Computed values

1. anatase TiO2 co-doped with 1 Lu on Ti and 1 F on O sites per 8 formula units, stress-free, lowest-energy arrangement identified: DFT (LDA) (remark: the same calculation in r2SCAN+rVV10 missed its lab check; these methods wrongly put other TiO2 phases below rutile) ΔE vs. rutile -30.6 meV per formula unit
2. an intermediate of the gas-phase ligand exchange Ga(C2H5)3 + Al(CH3)3 → Ga(C2H5)2(CH3) + Al(C2H5)(CH3)2, singlet, with both the old and the new bonds: ωB97X-D3(BJ) Al–C distance (bond formed in the reaction) 2.16 Å, Mayer bond order (MBO) of the Al–C bond created during the reaction 0.54
3. F migration along a Σ3 [1-10](112) symmetric tilt boundary of bcc-W: DFT-r2SCAN (remark: this method missed its lab check) substitutional F energy relative to the most stable F site there 0.00 eV, energy of the F interstitial relative to the lowest-energy F configuration there 0.21 eV
4. the gas-phase reaction cyclo[CH(CH2CH3)CH2CH2CH2CH2CH2] → cyclo[C(CH2CH3)CH2CH2CH2CH2CH] + H2: r2SCAN+rVV10//PBE0-D3(BJ) (remark: not checked against measurements) enthalpy change for the reaction at 298 K 114.2 kJ mol⁻¹
5. splitting of chemisorbed HCN into adsorbed CH and a nitrogen adatom on Si-terminated WSi2(112) with the tetragonal structure: rev-vdW-DF2 (remark: not checked against measurements; the surface itself rearranges) reaction energy with each species adsorbed separately -0.98 eV
6. cubic NiAl (space group Pm-3m, No. 221), tantalum diffusion by exchange with a vacancy, on the Ni sublattice, in a pair with one Ni vacancy: PBEsol on r2SCAN geometries (remark: not checked against measurements) Eb(solute–vacancy), with Eb > 0 for attraction 0.17 eV
7. free-standing (111)-cut slab of CaF₂-type CeO2 (Fm-3m) containing 5 cation planes, NH3 coverage of 1 per 51 Å² on each side: r2SCAN on r2SCAN+rVV10 geometries (remark: not checked against measurements; sensitive to the arrangement of H) absolute value of the vacuum-level discontinuity across the film 0.00 eV
8. surface reaction SiF2I2_ads → SiF2I_ads + I_ads on NiSi(111), Ni/Si termination: harmonic transition-state theory on optB88-vdW//rev-vdW-DF2 (remark: the same calculation in rev-vdW-DF2 missed its lab check on barriers) log10 of the forward rate coefficient in s⁻¹ at 200 °C 10.9, log10 of the forward rate coefficient in s⁻¹ at 300 °C 11.3, log10 of the forward rate coefficient in s⁻¹ at 400 °C 11.6, log10 of the reverse rate coefficient in s⁻¹ per surface site at 300 °C, for unit coverages of the reacting species -3.0, log10 of the reactive sticking coefficient at 300 °C -0.5